Calculated properties

MgCdHf2O6 [Amm2, no. 38] | DFT-PBEsol (remark: doubtful: the cell and its end members may not have kept one structure) | energy of mixing from CdHfO3 and MgHfO3 in the Cmcm structure: 6.240 meV/atom